Simulation summary

compound  space group  system  functional  result  measured
Li4MgTe3  R-3m  bands: hse06, direction: fastest, kelvin: 300, field: 100, length: 50  ensemble Monte Carlo (on r2SCAN's valleys corrected by HSE06)  peak electron drift velocity 0.80 10⁷ cm/s; electric field to reach 90% of the maximum electron drift velocity 190 kV/cm; drift velocity of electrons in an electric field of 100 kV/cm 0.51 10⁷ cm/s; electron ⟨E⟩ at 100 kV/cm 0.056 eV; electron ⟨v⟩ over the first 50 nm travelled at F = 100 kV/cm 0.49 10⁷ cm/s; longitudinal electron mobility (∥ E, Monte Carlo) 65 cm2/V·s  -
CrTaO4  Cmmm  -  r2SCAN+U, with HSE06's ε∞  low-frequency dielectric constant 65.1  CrTaO4 (P42/mnm): static permittivity 9.7 (ceramic, at 4 GHz)